- Ba2Co(BO3)2 [C2/m, No. 12]: r2SCAN+U single-crystal elastic constant C11 83.4 GPa, single-crystal elastic constant C12 60.0 GPa, single-crystal elastic constant C13 38.0 GPa, single-crystal elastic constant C22 215 GPa, single-crystal elastic constant C23 63.0 GPa, single-crystal elastic constant C33 123 GPa
- Ca2RhVO6 [P2_1/c, No. 14]: DFT-r2SCAN single-crystal elastic constant C46 -7.2 GPa
- SrPtZnSi2 [I-4m2, No. 119]: DFT-r2SCAN single-crystal elastic constant C11 173 GPa, single-crystal elastic constant C12 47.7 GPa, single-crystal elastic constant C13 73.5 GPa, single-crystal elastic constant C33 179 GPa, single-crystal elastic constant C44 67.3 GPa, single-crystal elastic constant C66 39.6 GPa
- Ag2P3 [C2/m, No. 12]: DFT-r2SCAN single-crystal elastic constant C11 158 GPa, single-crystal elastic constant C12 40.8 GPa, single-crystal elastic constant C13 50.1 GPa, single-crystal elastic constant C22 147 GPa, single-crystal elastic constant C23 66.7 GPa, single-crystal elastic constant C33 85.6 GPa
- LiB5O7(OH)2 [P2_1/c, No. 14]: DFT-r2SCAN single-crystal elastic constant C46 4.9 GPa
- Rh2IrS6 [C2/m, No. 12]: DFT-r2SCAN single-crystal elastic constant C11 286 GPa, single-crystal elastic constant C12 89.4 GPa, single-crystal elastic constant C13 81.0 GPa, single-crystal elastic constant C22 254 GPa, single-crystal elastic constant C23 76.1 GPa, single-crystal elastic constant C33 139 GPa
- C12H14CuN4O5 [C2, No. 5]: r2SCAN+rVV10 single-crystal elastic constant C11 52.6 GPa, single-crystal elastic constant C12 28.7 GPa, single-crystal elastic constant C13 24.3 GPa, single-crystal elastic constant C22 29.4 GPa, single-crystal elastic constant C23 24.1 GPa, single-crystal elastic constant C33 59.9 GPa
- Ca6Si2O [P2_1/c, No. 14]: DFT-r2SCAN single-crystal elastic constant C44 39.3 GPa, single-crystal elastic constant C55 36.2 GPa, single-crystal elastic constant C66 31.7 GPa, single-crystal elastic constant C15 0.4 GPa, single-crystal elastic constant C25 -0.7 GPa, single-crystal elastic constant C35 -0.1 GPa